DFT results

SrB2O3(OH)2 (space group P21)
functional: r2SCAN+rVV10
theoretical density: 3.69 g/cm³
energy relative to the most stable decomposition products: 49 meV/atom
energy of cohesion: 5.72 eV per atom

tellurium disulfide (space group P212121)
functional: r2SCAN+D4
theoretical density: 3.52 g/cm³
energy relative to the most stable decomposition products: 106 meV/atom

NiAu2As2 (space group P-1)
functional: r2SCAN+rVV10
theoretical density: 11.95 g/cm³
energy relative to the most stable decomposition products: 28 meV/atom
energy of cohesion: 3.88 eV per atom
total density of states (TDOS) at E_F: 0.31 per eV per atom

Ag2MgO2 (space group P-1)
functional: r²SCAN
theoretical density: 6.28 g/cm³
energy relative to the most stable decomposition products: 54 meV/atom
energy of cohesion: 3.85 eV per atom
total density of states (TDOS) at E_F: 0.05 per eV per atom

R-niobia
functional: r²SCAN
theoretical density: 4.50 g/cm³
energy of cohesion: 6.75 eV per atom
experimental value: Nb2O5 (phase not stated): density = 4.55 g/cm³, cohesive energy = 6.79 eV per atom

CdSb2 (space group I41/amd)
functional: r2SCAN+rVV10
theoretical density: 5.70 g/cm³
energy relative to the most stable decomposition products: 90 meV/atom
energy of cohesion: 2.25 eV per atom
total density of states (TDOS) at E_F: 0.34 per eV per atom

SmScS3 (space group Cmcm)
functional: r2SCAN+rVV10
theoretical density: 4.61 g/cm³

Pt2TiGe (space group Pmmn)
functional: r²SCAN
theoretical density: 12.56 g/cm³
energy relative to the most stable decomposition products: 71 meV/atom
energy of cohesion: 5.78 eV per atom
total density of states (TDOS) at E_F: 0.27 per eV per atom

LiAlHO (space group P2/m)
functional: r2SCAN+rVV10
theoretical density: 2.31 g/cm³
energy relative to the most stable decomposition products: 83 meV/atom
energy of cohesion: 4.21 eV per atom
total density of states (TDOS) at E_F: 0.08 per eV per atom

SnGe2 (space group P-1)
functional: r²SCAN
theoretical density: 5.47 g/cm³
energy relative to the most stable decomposition products: 32 meV/atom
energy of cohesion: 3.64 eV per atom
total density of states (TDOS) at E_F: 0.00 per eV per atom

ZnGa2SiS6 (space group C2)
functional: r2SCAN+rVV10
theoretical density: 3.35 g/cm³
energy relative to the most stable decomposition products: 13 meV/atom
energy of cohesion: 3.94 eV per atom

GeRuO4 (space group I41md)
functional: r²SCAN
theoretical density: 6.60 g/cm³
energy relative to the most stable decomposition products: 5 meV/atom
energy of cohesion: 5.09 eV per atom

GeMo2N4 (space group I-4m2)
functional: r²SCAN
theoretical density: 7.06 g/cm³
energy relative to the most stable decomposition products: 87 meV/atom
energy of cohesion: 5.24 eV per atom
total density of states (TDOS) at E_F: 0.38 per eV per atom

Fe3Co2 (space group R-3m)
functional: r²SCAN
theoretical density: 8.27 g/cm³
energy relative to the most stable decomposition products: 33 meV/atom
energy of cohesion: 4.85 eV per atom
total density of states (TDOS) at E_F: 0.42 per eV per atom

Ca8La4Ni3Ti6N18 (space group I4/mmm)
functional: r²SCAN
theoretical density: 4.61 g/cm³
energy relative to the most stable decomposition products: 18 meV/atom
energy of cohesion: 5.55 eV per atom
total density of states (TDOS) at E_F: 0.16 per eV per atom

ZrTi2Si (space group P4/mmm)
functional: r²SCAN
theoretical density: 5.06 g/cm³
energy relative to the most stable decomposition products: 32 meV/atom
energy of cohesion: 5.53 eV per atom
total density of states (TDOS) at E_F: 0.63 per eV per atom

Co4NiIr5 (space group P2/c)
functional: r²SCAN
theoretical density: 16.39 g/cm³
energy relative to the most stable decomposition products: 48 meV/atom
energy of cohesion: 5.88 eV per atom
total density of states (TDOS) at E_F: 0.85 per eV per atom

Cu3VO6 (space group P-1)
functional: r²SCAN
theoretical density: 5.03 g/cm³
energy relative to the most stable decomposition products: 60 meV/atom
energy of cohesion: 4.63 eV per atom

Si3BN5 (space group R-3)
functional: r²SCAN
theoretical density: 3.05 g/cm³
energy relative to the most stable decomposition products: 53 meV/atom
energy of cohesion: 6.15 eV per atom

CuHg3AlO5 (space group P21)
functional: r²SCAN
theoretical density: 9.15 g/cm³
energy relative to the most stable decomposition products: 33 meV/atom
energy of cohesion: 3.46 eV per atom

Cu4WSe5 (space group P-421m)
functional: r2SCAN+rVV10
theoretical density: 6.61 g/cm³
energy relative to the most stable decomposition products: 55 meV/atom
energy of cohesion: 4.10 eV per atom
total density of states (TDOS) at E_F: 0.44 per eV per atom

BaHgGe2O6 (space group C2/c)
functional: r²SCAN
theoretical density: 6.01 g/cm³
energy relative to the most stable decomposition products: 49 meV/atom
energy of cohesion: 4.57 eV per atom

Y2Cu3O6 (space group P6/mmm)
functional: r2SCAN+U
theoretical density: 4.21 g/cm³
energy relative to the most stable decomposition products: 738 meV/atom

PbSe3 (space group P-421m)
functional: r²SCAN
theoretical density: 7.06 g/cm³
energy relative to the most stable decomposition products: 115 meV/atom
energy of cohesion: 2.82 eV per atom

MgSO3·5H2O (space group P1)
functional: r2SCAN+rVV10
theoretical density: 1.86 g/cm³
energy relative to the most stable decomposition products: 48 meV/atom
energy of cohesion: 3.86 eV per atom

Sc2Rh4IrAlB2 (space group P4/mbm)
functional: r²SCAN
theoretical density: 9.37 g/cm³
energy relative to the most stable decomposition products: -1 meV/atom
energy of cohesion: 6.30 eV per atom
total density of states (TDOS) at E_F: 0.22 per eV per atom

Mn2TiTe4 (space group C2/m)
functional: r²SCAN
theoretical density: 6.08 g/cm³
energy relative to the most stable decomposition products: 68 meV/atom
energy of cohesion: 3.52 eV per atom
total density of states (TDOS) at E_F: 0.35 per eV per atom

germanium(IV) selenide (space group P21/c)
functional: r2SCAN+rVV10
theoretical density: 4.63 g/cm³
energy of cohesion: 3.45 eV per atom
experimental value: GeSe2 (orthorhombic): density = 4.345 g/cm³; GeSe2 (phase not stated): cohesive energy = 3.14 eV per atom (heats of formation)

Ag2CrSi (space group P4/nmm)
functional: r²SCAN
theoretical density: 8.33 g/cm³
energy relative to the most stable decomposition products: 49 meV/atom
total density of states (TDOS) at E_F: 0.22 per eV per atom

ScF3 (space group Pm-3m)
functional: r²SCAN
theoretical density: 2.59 g/cm³
energy relative to the most stable decomposition products: -4220 meV/atom
energy of cohesion: 5.92 eV per atom
experimental value: density = 2.5 g/cm³, cohesive energy = 5.86 eV per atom (heats of formation)

MgSb2S4 (space group Cmc21)
functional: r2SCAN+rVV10
theoretical density: 3.90 g/cm³
energy relative to the most stable decomposition products: 0 meV/atom
energy of cohesion: 3.53 eV per atom

Ga2GeTe4 (space group Cm)
functional: r2SCAN+rVV10
theoretical density: 5.58 g/cm³
energy relative to the most stable decomposition products: 53 meV/atom
energy of cohesion: 3.12 eV per atom